GaV3 (space group P6_3/mmc), cell parameters taken from V3Sn by r²SCAN -> mean NN distance 2.709 Å, average Ga-site bond length (12 nearest neighbors) 2.814 Å
GaAg2NiLa4 (space group R-3m), cell parameters taken from La4AuAg2Ga by r²SCAN -> mean NN distance 3.185 Å, average Ni-site bond length (8 nearest neighbors) 3.204 Å
MoSr2O5 (space group C2), cell parameters taken from Ca2MoO5 by HSE06 -> mean NN distance 1.946 Å, average Sr-site bond length (6 nearest neighbors) 2.422 Å
Y2O3 (space group Ia-3), on the lattice of La2O3 by r²SCAN -> mean NN distance 2.336 Å, average Y-site bond length (6 nearest neighbors) 2.429 Å
Ta2B (space group I4/mcm), +4.5% biaxial (001) strain at constant perpendicular cell length by r²SCAN -> mean NN distance 2.521 Å, min. B–1NN distance 2.436 Å, longest B–neighbour distance in the first coordination sphere 2.563 Å
WTiRb2N4 (space group I-4), cell parameters taken from K2TiWN4 by r²SCAN -> mean NN distance 2.120 Å, average Rb-site bond length (4 nearest neighbors) 2.926 Å
LiBiO3 (space group R3c), on the lattice of LiNbO3 by PBEsol -> mean NN distance 1.944 Å, average Bi-site bond length (6 nearest neighbors) 2.093 Å
GeClI (space group Pnma), cell parameters taken from SnClI by r²SCAN+rVV10 -> mean NN distance 2.505 Å, average Ge-site bond length (5 nearest neighbors) 2.847 Å
TiHf5C2N4 (space group C2/m), +1.5% biaxial (001) strain at constant perpendicular cell length by r²SCAN -> mean NN distance 2.250 Å, min. C–1NN distance 2.228 Å, longest C–neighbour distance in the first coordination sphere 2.276 Å
Ni3S4 (space group C2/m), on the lattice of Ni3Se4 by r²SCAN -> mean NN distance 2.334 Å, mean radius of the first coordination shell around the sulfur site 2.419 Å
Na2Se (space group Pn-3m), cell parameters taken from Ag2Se by PBEsol -> mean NN distance 2.420 Å, average Na-site bond length (2 nearest neighbors) 2.420 Å
Ti2Ta2Cr2C3 (space group C2/m), on the lattice of Ti2Ta2Nb2C3 by r²SCAN -> mean NN distance 2.094 Å, average Cr-site bond length (3 nearest neighbors) 2.064 Å